Simulation summary

PBEsol+D3(BJ) run on tetragonal Ba2AgAu4Bi3 (P-4m2) finished: atomic volume = 25.8 Å^3/atom
PBEsol+D3(BJ) run on triclinic As2OS2 (P1) (remark: doubtful: it relaxed to a cell whose proportions differ from the given one's by over 8%) finished: heat of formation = -0.52 eV per atom